According to HSE06 hybrid DFT, GaCrVO4F (C2/m) (temperature: 300) has a proportion of heat-carrying phonon scattering due to 4-phonon interactions at 300 K (Peierls-Boltzmann equation, HSE06 hybrid functional) of 3.6 % and a phonon mean-free-path at a normalised accumulated thermal conductivity of 0.5 at 300 K (Peierls–Boltzmann equation, HSE06) of 63.4 nm. According to HSE06 hybrid DFT, Sr3PbHf4Ge4O20 (C2) (temperature: 300) has a proportion of heat-carrying phonon scattering due to 4-phonon interactions at 300 K (Peierls-Boltzmann equation, HSE06 hybrid functional) of 21.9 % and a phonon mean-free-path at a normalised accumulated thermal conductivity of 0.5 at 300 K (Peierls–Boltzmann equation, HSE06) of 3.3 nm. At the HSE06 hybrid DFT level, Ni5O8 (R-3m) (temperature: 300) shows a proportion of heat-carrying phonon scattering due to 4-phonon interactions at 300 K (Peierls-Boltzmann equation, HSE06 hybrid functional) of 2.6 % and a phonon mean-free-path at a normalised accumulated thermal conductivity of 0.5 at 300 K (Peierls–Boltzmann equation, HSE06) of 82.6 nm. According to HSE06 hybrid DFT, ZnMn2WN4 (I-4) (temperature: 300) has a proportion of heat-carrying phonon scattering due to 4-phonon interactions at 300 K (Peierls-Boltzmann equation, HSE06 hybrid functional) of 7.9 % and a phonon mean-free-path at a normalised accumulated thermal conductivity of 0.5 at 300 K (Peierls–Boltzmann equation, HSE06) of 148.4 nm. At the HSE06 hybrid DFT level, Mg3VO4 (Pm-3m) (temperature: 300) shows a proportion of heat-carrying phonon scattering due to 4-phonon interactions at 300 K (Peierls-Boltzmann equation, HSE06 hybrid functional) of 7.4 % and a phonon mean-free-path at a normalised accumulated thermal conductivity of 0.5 at 300 K (Peierls–Boltzmann equation, HSE06) of 95.0 nm. According to HSE06 hybrid DFT, Ba6HgMn4O15 (R32) (temperature: 300) has a proportion of heat-carrying phonon scattering due to 4-phonon interactions at 300 K (Peierls-Boltzmann equation, HSE06 hybrid functional) of 16.8 % and a phonon mean-free-path at a normalised accumulated thermal conductivity of 0.5 at 300 K (Peierls–Boltzmann equation, HSE06) of 9.7 nm. At the HSE06 hybrid DFT level, Mg6MnO8 (Fm-3m) (temperature: 300) shows a proportion of heat-carrying phonon scattering due to 4-phonon interactions at 300 K (Peierls-Boltzmann equation, HSE06 hybrid functional) of 3.7 %, a phonon mean-free-path at a normalised accumulated thermal conductivity of 0.5 at 300 K (Peierls–Boltzmann equation, HSE06) of 41.6 nm and an increase in lattice thermal conductivity on isotopic purification at 300 K (HSE06) of 3.3 %. According to HSE06 hybrid DFT, chalcopyrite-type silver iron disulfide (temperature: 300) has a proportion of heat-carrying phonon scattering due to 4-phonon interactions at 300 K (Peierls-Boltzmann equation, HSE06 hybrid functional) of 31.0 % and a phonon mean-free-path at a normalised accumulated thermal conductivity of 0.5 at 300 K (Peierls–Boltzmann equation, HSE06) of 83.6 nm.